First-principles data

## LiAg$_2$ScBi$_2$ in #12
GGA-PBEsol results
cell length b: 4.556 angstrom
c: 7.196 angstrom
density: 8.791 g/cm³
mean NN distance: 2.857 angstrom
Li–neighbour distance averaged over the 7 closest atoms: 2.852 angstrom
Ag–neighbour distance averaged over the 7 closest atoms: 2.850 angstrom

## Cu$_2$BiO$_4$ in #15, Pb-on-Bi substitution (Pb$_{\mathrm{Bi}}$), substitution level 1/4
r²SCAN results
cell length b: 9.643 angstrom

## WSe$_3$ in #63
r2SCAN+rVV10 results
remark: doubtful: two programs disagree under rVV10
cell length b: 16.65 angstrom

## Ag$_2$GeS$_3$ in #9, Pb-on-Ag substitution (Pb$_{\mathrm{Ag}}$) (site 1 of 2), substitution level 1/12
GGA-PBEsol results
cell length b: 12.00 angstrom
c: 6.785 angstrom
average distance from the impurity site to the 4 nearest atoms: 2.803 angstrom
per-atom volume change ΔV/V$_0$: 2.251 %